First-principles data

Ag2CdPb (Fm-3m) / PET-OMat-S (machine-learned potential) / formation energy 0.07 eV/atom
Ge<sub>6</sub>SSe<sub>3</sub>Te<sub>2</sub> (C2/m) / DFT (PBEsol) / formation energy -0.18 eV/atom